Calculated properties

Sc8Ge4TeSe3 in R-3m, on the lattice of Sc8Si4TeSe3 by r²SCAN (remark: doubtful: differences from other cells or methods may come from unequal k-meshes, smearings or other settings) -> elastic constant C44 62.57 GPa